First-principles data

RuCoAl<sub>2</sub> (Cmmm, no. 65) was studied in GAM, where its mean atomic volume equals 12.6 A^3/atom.